Compound & Symmetry & Case & Functional & Result \\
\hline
C7Cr3Ta4 & R3, no. 146 & point defect Ti_Ta (site 1 of 2), substituted fraction x = 1/8 & r2SCAN+rVV10 & DOS within ~0.4 eV of EF 0.289 states/eV per atom; spin polarisation near the Fermi level 24.93 %; cell spin magnetic moment 14.6 μB; largest local magnetic moment (spin contribution) 2.336 μB \\
BaO9Pb2Zr3 & C2, no. 5 & - & DFT (PBEsol) & E_form -2.83 eV per atom \\
Ba5SrS4O2 & C2/m & - & r2SCAN+D3(BJ)-ATM & orientationally averaged effective hole mass (harmonic average) 0.697 m₀ \\
NbMo2 & I4/mmm & (110) surface, 13.4 Å film & HISS & DOS within ~0.2 eV of EF 0.535 states/eV per atom \\